[r²SCAN] orthorhombic ordered Hg₀.₇₅Zn₀.₂₅S₀.₅Se₀.₅ in Cmm2, under uniaxial strain of -3% in the [100] direction, other dimensions fixed: strain energy = 6.248 meV per atom, uniaxial stress σ (positive in tension) = -2.510 GPa